Simulation summary

1. WMo2ReS8, nanosheet, biaxial in-plane strain ε = +1.2%: GFN1-xTB (tight binding) density of states within about 0.2 eV of the Fermi level 0.287 states/eV per atom, energy relative to the unstrained cell 2.785 meV/atom, mean in-plane stress, positive in tension 1.239 N/m
2. GaVS4 (Cmcm, #63), (001)-plane biaxial strain: +0.8%: PBEsol longest distance from V to its first shell of neighbours 2.231 Å, strain normal to the (001) plane -0.347 %
3. AgCuNiSn (R3m, #160), at 10 gigapascals: PBEsol volume 14 Å³ per atom
4. Sn3SSeTe (I4mm, #107): PET-OMat-S (machine-learned potential) formation energy -0.4 eV per atom
5. MnFeAs (P4/nmm), +1.5% biaxial strain in the (001) plane: PBEsol density of states within about 0.4 eV of the Fermi level 0.735 states/eV per atom, largest spin moment on one atom 3.054 μB, energy relative to the unstrained cell 4.631 meV/atom, mean in-plane stress, positive in tension 3.213 GPa [measured: unstrained MnFeAs (P4/nmm): ordered moment = 3.6 μB (for Mn, neutron diffraction)]
6. MgCdZnO3 (P3m1, #156), (11-20)-plane biaxial strain: -2%: PBEsol (remark: without LO-TO splitting) highest zone-center phonon frequency 541 cm⁻¹
7. MnCoPtNi5 (Pmmm, #47): PET-OMat-S (machine-learned potential) bulk modulus 180 GPa
8. ordered Si0.5Sn0.5 (P6_3/mmc, #194): PBEsol bulk modulus 62 GPa
9. rock-salt GaN (Fm-3m), -0.8% uniaxial strain along [111]: PBE hole mass (harmonic mean over directions) 0.652 m_e, energy relative to the unstrained cell 0.899 meV/atom, uniaxial stress, positive in tension -3.741 GPa [measured: unstrained GaN (wurtzite, P63mc): hole mass = 0.8 m_e (approximate)]
10. ordered TiSi0.625Ge0.375 (Pm, #6), +1% [010] uniaxial strain: LAK density of states within about 0.4 eV of the Fermi level 0.636 states/eV per atom
11. SnBi2P2I2 (R3m, #160), at 1.5 gigapascals: PBE+D3(BJ) computed band gap 0.0 eV
12. Hf6C5 (C2/m, #12): LDA volume 13 Å³ per atom
13. LiSb2 (Cmcm, #63), +1.5% biaxial strain parallel to (100), zero out-of-plane strain: PET-OMat-S (machine-learned potential) energy relative to the unstrained cell 2.735 meV/atom, mean in-plane stress, positive in tension 1.119 GPa
14. Fe14CoNi (Cmmm, #65), (001)-plane biaxial strain: +1%: PBEsol (remark: doubtful) energy relative to the unstrained cell 2.232 meV/atom
15. ordered InSe0.75S0.25 (P3m1, #156), (0001)-plane biaxial strain: +2.4%: PBE+D3(BJ) volume 29 Å³ per atom
16. WMoS3Te (P3m1), -1.5% biaxial strain in the (0001) plane: MACE-MPA-0+D3(BJ) (machine-learned potential) volume 19 Å³ per atom